{"compound": "ScCo2Pb", "space_group": "Fm-3m", "method": "HSE03", "density of states within about 0.2 eV of the Fermi energy [states/eV per atom]": 0.529, "spin polarisation near the Fermi level [%]": -60.58, "largest atomic spin magnetic moment [Bohr magnetons]": 1.855}
{"compound": "D022 niobium trialuminide", "method": "rSCAN", "density of states within about 0.4 eV of the Fermi energy [states/eV per atom]": 0.155}
{"compound": "Pb3S4Zn", "space_group": "C2/m", "method": "HSE", "remark": "doubtful: it relaxed to a cell whose proportions differ from the given one's by over 8%", "CBM effective mass [m₀]": 0.23}
{"compound": "HgMg3Te4", "space_group": "P-43m", "method": "r2SCANh", "computed smallest valence-to-conduction band gap at the same k-point [eV]": 2.040}